Computed values

Calculations on Rh(Fe) in naquite (iron monosilicide) (1 in 32) with AM05 (remark: doubtful: the moment doesn't fit the electron count, so bands are partly filled on this k-mesh) yield a M_tot per cell of 24.26 Bohr magnetons and a maximum spin magnetic moment on a single atom of 1.170 Bohr magnetons.
Calculations on the trigonal KRuTeO6(11-20) surface (space group P312, No. 149) (5.2 Å film) with HSE06 (remark: not the ground state) yield a net magnetic moment μ of 0.11 Bohr magnetons per atom.
With PET-OMat-S (machine-learned potential), we obtain for V(W)^{0} (site 1 of 3) in tetragonal TaW7 (space group P-4m2, No. 115) (32-atom cell, W-rich) a defect formation enthalpy ΔHf of 3.67 eV.
Calculations on the trigonal InAl3As3Sb(11-20) surface (space group P3m1, No. 156) (4.2 Å film) with HSE06 yield a CBM depth below vacuum of 3.46 eV.